Simulation summary

Compound & Case & Theory & Force pulling the TiO back (at 152.31 fs) [eV/Å] \\
\hline
initially bare TiN(100), then modified (N replaced by 2 O: 2.8 per nm²) & recoil ejection of TiO from the surface, kick along the outward normal to the group TiO as a whole, which has 3 Ti-N and 2 Ti-O bonds to the surface and whose Ti lies 1.64 Å below the highest atom, 0.71 nm² cell at 0 K, one trajectory after a recoil of 6.981 eV & r2SCAN molecular dynamics & 0.26 \\